With DFT (r2SCAN), we obtain for TiRh3Zn2 in P4/mmm a volume of 13.7 Å³/atom. Calculations on Ba2 H6 Li1 Tc1 in P-3m1, trigonal with DFT (r2SCAN) yield a shear modulus of 23.5 GPa, a Young's modulus of 58.9 GPa, a Poisson ratio of 0.25, a density of 4.80 g/cm³, a hydrostatic bulk modulus of 39.1 GPa and a universal anisotropy index of 1.3. Calculations on Hf4CuGaC2 in P-6m2 with DFT (r2SCAN) yield a formation energy of -0.66 eV/atom. With DFT (r2SCAN), we obtain for C2 Ga1 P1 V4 in P-6m2, hexagonal a states at the Fermi level per eV per atom of its element (V 3d) of 0.91, a states at the Fermi level per eV per atom of its element (Ga 4s) of 0.024, a states at the Fermi level per eV per atom of its element (Ga 4p) of 0.11, a states at the Fermi level per eV per atom of its element (C 2p) of 0.046 and a states at the Fermi level per eV per atom of its element (P 3p) of 0.057. Calculations on Eu1 I1 O9 V2 in Pbcm, orthorhombic with DFT (r2SCAN) yield a mean Bader charge (Eu) of 2.25 e, a mean Bader charge (V) of 2.30 e, a mean Bader charge (I) of 2.75 e and a mean Bader charge (O) of -1.07 e. Calculations on Ba1 In3 Zn1 in I4mm, tetragonal with DFT (r2SCAN) yield an electrons per atom (filled shells, In 5p) of 2.5 and a band centre from the Fermi level (filled shells, In 5p) of -2.63 eV. Calculations on Cr1 La3 N5 in I4/mcm, tetragonal with DFT (r2SCAN) yield an elastic constant (C11) of 213 GPa, an elastic constant (C12) of 87.4 GPa, an elastic constant (C13) of 106 GPa, an elastic constant (C33) of 254 GPa, an elastic constant (C44) of 89.8 GPa and an elastic constant (C66) of 64.3 GPa. Calculations on Cu1 Hf1 Se3 Tl1 in Cmcm, orthorhombic with r2SCAN+SOC yield a valence spin splitting of 0.00 meV, a valence spin splitting coefficient α of 0.00 eV Å, a conduction spin splitting of 0.00 meV and a conduction spin splitting coefficient α of 0.00 eV Å.